Calculated properties

Formula  Space group  Method  Remark  Heat of formation [eV/atom]
Ru₂Co  P6₃/mmc  optPBE-vdW  -  0.24
BeB2C2  Pnnm  revTPSS  -  -0.02
FeCo3Pt2  P2/m  DFT (PBEsol)  -  -0.04
TiTaMo2O6  R3  r2SCAN meta-GGA  -  -2.22
CsBe₄P₃  P4/mmm  DFT (PBEsol)  -  -0.39
Sn2TiSe6  C2/m  DFT-LDA  doubtful: it includes the strain energy of another functional's geometry  -0.50
AlBP2  Cm  RPA@r2SCAN  -  -0.38
K₂NaI₃  Immm  DFT (PBEsol)  -  -1.55
RbMgBiBr6  P312  DFT-LDA  doubtful: it relaxed to a cell whose proportions differ from the given one's by over 8%  -1.50
Au₅In  C2/m  HSE06 hybrid DFT  -  -0.10
NaRb₂TlI₆  R-3  SevenNet-0 (machine-learned potential)  -  -1.10
GaAl₂BP₄  Amm2  MS0  -  -0.46